Computed values

Q: What does rMS-RPBEl give for AgBS$_{2}$ (I$\bar{4}$2d, no. 122)?
A: The V/N is 16.3 Å^3/atom.